Simulation summary

PET-OMat-S (machine-learned potential) predicts that the (001) surface of SiSn [I2_13, no. 199] (14.3 Å thick hydrogen-passivated film) has a surface energy γ relative to the bulk crystal and gas-phase H2 of 0.045 J/m². DFT-PBEsol gives the (010) surface of Sn2GeSi [P21/m] (8.6 Å film, hydrogen-capped) a surface energy γ relative to the bulk crystal and gas-phase H2 of 0.362 J/m². r²SCAN+D3(BJ)-ATM gives the (100) surface of SnGe [P2_1, no. 4] (12.6 Å thick hydrogen-passivated film) a surface energy γ relative to the bulk crystal and gas-phase H2 of 0.546 J/m². DFT-r2SCAN predicts that the (100) surface of SnGe3 [P2/m, no. 10] (6.8 Å thick hydrogen-passivated film) (remark: doubtful: a label or description may not fit the structure that was computed) has a surface energy γ relative to the bulk crystal and gas-phase H2 of 0.288 J/m². DFT-r2SCAN predicts that the (0001) surface of GeSi5 [R32] (12.7 Å film, hydrogen-capped) has a surface energy γ relative to the bulk crystal and gas-phase H2 of 0.166 J/m². DFT-PBEsol predicts that the (100) surface of SnGe4Si [I-4m2, no. 119] (6.1 Å thick hydrogen-passivated film) has a surface energy γ relative to the bulk crystal and gas-phase H2 of 0.332 J/m². MS0 predicts that the (010) surface of SnGe5 [P21/m] (8.2 Å film, hydrogen-capped) (remark: doubtful: it includes the strain energy of another functional's geometry) has a surface energy γ relative to the bulk crystal and gas-phase H2 of 0.180 J/m². TM gives the (10-10) surface of Ge5Si [P-62m] (11.9 Å film, hydrogen-capped) (remark: doubtful: it includes the strain energy of another functional's geometry) a surface energy γ relative to the bulk crystal and gas-phase H2 of 0.344 J/m². vdW-DF3-opt2 gives the (110) surface of SnGe2 [Imma, no. 74] (6.0 Å thick hydrogen-passivated film) (remark: doubtful: it includes the strain energy of another functional's geometry) a surface energy γ relative to the bulk crystal and gas-phase H2 of 0.507 J/m². DFT-r2SCAN gives the (001) surface of Ge2Si5 [C2/m, no. 12] (17.6 Å thick hydrogen-passivated film) a surface energy γ relative to the bulk crystal and gas-phase H2 of 0.171 J/m². MACE-MPA-0 (machine-learned potential) gives the (311) surface of silicon-I (16.4 Å thick hydrogen-passivated film) a surface energy γ relative to the bulk crystal and gas-phase H2 of 0.332 J/m². DFT-PBEsol predicts that the (010) surface of Ge3Si [P2_1/m, no. 11] (11.8 Å thick hydrogen-passivated film) has a surface energy γ relative to the bulk crystal and gas-phase H2 of 0.295 J/m². DFT (LDA) predicts that the (010) surface of SnSiGe2 [Imm2, no. 44] (13.6 Å thick hydrogen-passivated film) (remark: doubtful: it includes the strain energy of another functional's geometry) has a surface energy γ relative to the bulk crystal and gas-phase H2 of 0.336 J/m².